{"formula": "bare RuAl (110) substrate", "case": "surface Ru atom (bonded to 6 Al and 4 Ru, and to Cl of the adsorbate; 0.2 Å above the adsorbate-free surface's top heavy atom; one of 4 alike) beside intact adsorbed TaCl5, coverage 1.00 per nm²", "xc": "PBEsol ΔSCF on r²SCAN+rVV10 geometries", "remark": "its lab check passed, but had no case like this; at best metastable, as a reacted form is lower", "Ru 3d5/2 relative binding energy (substrate line set to zero) [eV]": 0.26}